DFT results

formula	space group	case	theory	remark	result
TaMg2N3	C2/m	(0 1 0) facet, d_slab = 9.2 Å	PET-MAD-S 1.6 (machine-learned potential)	-	surface energy per unit area 3.26 J/m²
ilmenite-type zinc metagermanate	-	Re(Zn) defect, 1 of 8 replaced	DFT-PBEsol	-	substitution energy 4.87 eV
AlGa3P3As	Pmm2	neutral Ga(As) defect (next to 4 Al), 32-atom cell, μi = μi(pure element)	SOGGA	doubtful: it includes the strain energy of another functional's geometry	formation enthalpy 2.68 eV
PdNiK4Te4	C2/m	-	DFT-PBEsol	doubtful	static εr 12.3
CdBeSe2	I-42d	(1 1 0) facet, d_slab = 6.0 Å	SCAN	-	ionisation energy 6.20 eV
TaWMo2	P4/mmm	neutral W vacancy, 32-atom cell	OFR2	-	electronic density of states near the Fermi level (within about 0.4 eV) 0.656 states/eV per atom
SnPS3	-	Tl(Sn) defect in a sheet, doped with 16.7% thallium	DFT-PBEsol	doubtful	total spin magnetic moment of the cell 0.478 Bohr magnetons; maximum local spin moment 0.048 Bohr magnetons
CoIrLa6	R-3	(10-10) facet, d_slab = 7.8 Å	optPBE-vdW	-	work function φ 2.90 eV